## decomposition of adsorbed SiH3N(CH3)2 to adsorbed N(CH3)2 and SiH3 over Ni/Si-terminated NiSi(111) with 2.6 preadsorbed silicon atoms per square nanometer, 1.16 nm² cell
RPBE//rev-vdW-DF2 results
energy of the transition state relative to the gas-phase reactant: 0.50 eV
energy of the transition state less that on the clean surface, both relative to the gas: 0.69 eV

## unsaturated bond on a Ga atom bonded to three N atoms, close to the interface of Si3N4 on the polar faces of GaN, 0.6 Å into the GaN from interface 1, the Ga face, (0001), of GaN against Si3N4
HSE06 hybrid DFT results
remark: one site in one model; a metastable level; the defect moves or rebonds away from this site; this method failed its lab check on Si and SiC
transition level above valence band of GaN (0/-1): 2.22 eV
transition level below conduction band of GaN (0/-1): 0.99 eV
transition level above valence band of amorphous Si3N4 (0/-1): 1.69 eV
transition level below conduction band of amorphous Si3N4 (0/-1): 2.76 eV

## a-SiO2 (normal density, bond-switching model), reaction Si-O + H2O → Si-OH + H-O of one molecule with one Si-O bond, at one 1.64 Å bond picked for a low product, with the attacked Si bonded to 4 O, and the leaving O to 2 Si at an angle of 143° to the bond
r2SCAN+rVV10 results
remark: barely checked against measurements; the glass is a bond-switching model; probably about 0.2 eV too low, to judge by coupled cluster on molecules
transition-state energy (relative to the free gas and the empty glass): 0.69 eV
activation barrier (from the molecule's lowest state beside the bond): 1.03 eV

## Al(N(CH3)2)2I* → Al(N(CH3)2)2* + I* on the Al-terminated θ-CuAl2(001) surface
harmonic transition-state theory on optB88-vdW//rev-vdW-DF2 results
remark: the same calculation in rev-vdW-DF2 missed its lab check on barriers
log10 of the forward rate constant in s⁻¹ (200 °C): 5.3
log10 of the forward rate constant in s⁻¹ (300 °C): 6.6
log10 of the forward rate constant in s⁻¹ (400 °C): 7.5
log10 of the backward rate constant in s⁻¹ (300 °C, per site at unit coverages): 8.4
log10 of the reaction probability per collision from the gas (300 °C): 0.0

## ZrCl4 on aminated m-HfO2(001) (3.8 bridging NH2 and 3.8 bridging OH per nm²), coverage 0.95 per nm², intact
r2SCAN+rVV10 results
remark: not checked against measurements; the surface is metastable, as it has a lower form
adsorption energy (negative if bound): -2.38 eV

## surface reaction TiF4(ad) → TiF3(ad) + F(ad) on the Si termination of C54-TiSi2(111) in the presence of 17.6 preadsorbed Ti atoms per nm², 1.36 nm² cell
RPBE//rev-vdW-DF2 results
remark: the program warned about an electronic state; the saddle has no imaginary mode on a rigid slab
activation barrier from the adsorbed reactant: 0.00 eV

## polar orthorhombic (Pca21) HfO2 with Lu on 12.5% of the cation sites and compensating vacancies on 3.12% of the O sites, stress-free, one quasi-random Hf28Lu4O62 cell, single domain, axis 1 the long one and 3 along the polarization as counted from fluorite
DFT-LDA results
remark: not checked against measurements
elastic constant C44: 76 GPa
elastic constant C55: 67 GPa
elastic constant C66: 106 GPa

## hexagonal La2O3 (#164), substitutional carbon on the lanthanum site, charge +3, spin 1, about C1 symmetry, nucleus: La with 7 O at 2.32 to 2.70 Å, 2.7 Å from the atom with the most spin
DD-PBE0 on HSE06 geometries results
remark: a lower, rearranged state exists; not fully relaxed; the isotropic part lacks core polarization
isotropic ¹³⁹La hyperfine coupling a: -5.44 MHz
axial ¹³⁹La hyperfine coupling b (A∥ = a + 2b): 13.7 MHz